Task: estimate the r²SCAN+rVV10 result for In₂Ga₂AsP₂Sb (P2).
Answer: calculated smallest direct gap 0.254 eV

Task: estimate the r²SCAN+D3(BJ) result for YGaAl₃N₅ (Imm2) (biaxially strained by +1.5% in the (100) plane).
Answer: calculated smallest direct gap 2.495 eV

Q: What does DFT-HSE06 give for Ga₄PAs₂Sb (R3m)?
A: The calculated smallest direct gap is 0.368 eV.

Q: What does DD-r²SCANH give for Cs2CaCd2Se4 (C2/m) (-1% biaxial strain in the (010) plane)?
A: The calculated smallest direct gap is 3.179 eV.